DFT results

Mn2Zr2CGe2 (I4/mmm), (100) surface, 9.5 Å film by HSE06 → calculated band gap Eg 0.0 eV
AgPdSrBa (F-43m), neutral Ba vacancy, 32-atom cell, from the pure elements by HSE06 (remark: doubtful: it includes the strain energy of another functional's geometry) → defect formation enthalpy ΔHf 1.6 eV
Hf2O (Pnnm), N replacing O, 1 in 8 by r2SCAN → cell length a 5.077 angstrom, unit cell dimension b 5.695 angstrom, c-axis lattice parameter 3.165 angstrom, average bond length at the dopant site (6 nearest neighbors) 2.237 angstrom, change in average atomic volume 0.093 %
(11-20)-oriented HfYN2 surface (R-3m), 6.5 Å film by MVS → N(E) within ~0.2 eV of EF 0.552 states/eV per atom
Ta5Ni4P4 (P-1), neutral P vacancy, 26-atom cell by r2SCAN → N(E) within ~0.4 eV of EF 0.493 states/eV per atom
Ti2CuAl (Pmmm), neutral Cu vacancy, 32-atom cell, from the pure elements by AM05 (remark: doubtful: it includes the strain energy of another functional's geometry) → defect formation enthalpy ΔHf 2.1 eV
ZrGeO4 (I41/amd) by MACE-MPA-0+D3(BJ) (machine-learned potential) → E_form -2.7 eV atom⁻¹
PdScLa2O6 (C2/m), S replacing O (4-fold site), 1 in 18 by r2SCAN → cell length a 10.15 angstrom, unit cell dimension b 5.685 angstrom, c-axis lattice parameter 5.736 angstrom, average bond length at the dopant site (2 nearest neighbors) 2.368 angstrom, change in average atomic volume 3.792 %